With r2SCAN+U, we obtain for U(PO4)F (space group Pnma) an enthalpy of formation of -3.2 eV per atom.
Calculations on FeTi2(PO4)3 (space group R-3c) with r2SCAN+U yield an enthalpy of formation of -2.7 eV per atom.